DFT results

Formula & System & Method & Upward displacement of the N atom at 5.9 fs [Å] & Upward displacement of the N atom at 12.77 fs [Å] & Upward displacement of the N atom at 20.36 fs [Å] & Upward displacement of the N atom at 33.13 fs [Å] & Upward displacement of the N atom at 48.68 fs [Å] & Upward displacement of the N atom at 65.52 fs [Å] \\
\hline
clean Cu(110) + 11.2 N/nm² & recoil ejection of N from the surface, outward normal impulse on an outermost nitrogen atom bound to the surface via 4 copper neighbors, recoil energy 6.331 eV, one trajectory in a 0.72 nm² simulation cell at 0 K & r2SCAN molecular dynamics & 0.54 & 1.07 & 1.50 & 2.03 & 2.55 & 3.06 \\